Within r²SCAN, Sc₆GeTe₂Se₃ [C2/m] is found to have a principal component of the electric field gradient at the germanium site of -1.28 ×10²¹ V/m², an asymmetry parameter of the electric field gradient at Ge of 0.08, an unsigned quadrupole coupling constant (QCC) of Ge of 6.09 MHz, a highest NQR transition frequency for Ge of 1.01 MHz, a principal component of the electric field gradient at the tellurium site of 0.73 ×10²¹ V/m² and an asymmetry parameter of the electric field gradient at Te of 0.55.